all-amorphous HfO$_{2}$-on-In$_{3}$GaZn$_{2}$O$_{8}$ stack, O atom (bonded to 1 O at 1.47 Å and 2 Hf at 2.16 to 2.20 Å; bonded to the added O; 0.1 Å into the amorphous HfO2 from the interface) at interstitial O (charge 0; 0.4 Å into the amorphous In3GaZn2O8 from the interface) in a stack
functional: HSE06 ΔSCF
remark: atoms' shifts narrowly missed their lab check; one small model of the interface
change in the same atom's O 1s binding energy on introducing the defect: 2.43 eV

GaN, Mn$_\text{Ga}$–V$_\text{N}$, charge +3, spin 2, about Cs symmetry, nucleus: Ga with 4 N at 1.92 to 1.99 Å, 3.13 Å from the atom with the most spin, mean of 2 alike
functional: HSE06
Voronoi spin population of the atom: 0.002 electrons
integrated s spin density inside the atomic PAW sphere: 0.002 electrons